Compound & Space group & System & Functional & Remark & Work function Φ [eV] \\
\hline
ZrIr2Zn & Fm-3m & (110) surface, 6.6 Å film & DFT (PBEsol) & - & 4.56 \\
Y2PdGa & P4/mmm & (110) surface, 9.9 Å film & r2SCAN+SOC & - & 3.45 \\
PdPt$_{8}$ & - & (110) slab, slab thickness ca. 12 Å, Miller indices {100} referred to the underlying cubic lattice & HSE06 hybrid DFT & - & 5.80 \\
BCCoZr (100) & P4/nmm & thickness t = 8.4 Å & HSE06 hybrid DFT & - & 4.27 \\
In$_{2}$Sb$_{4}$Se$_{4}$Te$_{5}$ & - & Ge atom occupying a Sb lattice site (site 3 of 4) in a sheet, with 25% germanium & r2SCAN meta-GGA & - & 5.29 \\
Heusler HfNi2Al & Fm-3m & (110) surface, 10.6 Å film & DFT (PBEsol) & - & 4.16 \\
NpTe & Fm-3m & (110) surface, 10.8 Å film & r2SCAN+SOC & - & 3.05 \\
S$_{2}$Sc$_{6}$Se$_{3}$Si (010) & C2/m & thickness t = 16.8 Å & r2SCAN+SOC & - & 2.83 \\
magnesium tetraboride (001) & Pnma & thickness t = 7.4 Å & TPSS & - & 3.62 \\
CuNi$_{2}$Zr (100) & I4/mmm & thickness t = 7.6 Å & HSE06 hybrid DFT & - & 3.87 \\
S$_{5}$TeZr$_{3}$ & - & Sb atom occupying a S lattice site (site 1 of 2) in a sheet, 1-in-20 replacement & optB88-vdW & doubtful & 5.90 \\
Se$_{5}$SiY$_{5}$ (100) & C2/m & thickness t = 18.2 Å & HSE12 & - & 3.15 \\